First-principles data

Formula; Space group; System; Functional; Remark; Electron effective mass m* [m₀]
3R-ScCuO2; -; at 1.5 GPa; r²SCAN; -; 0.69
cotunnite-type CaH2; -; -0.8% biaxial strain in the (010) plane; WC; doubtful: the result may have an error that comes from the set-up or the analysis; 0.73
CdZn3O4; Cm, #8; -; PBE; -; 0.08
SrMgCl4; P4/mmm, #123; -; PBEsol; -; 0.40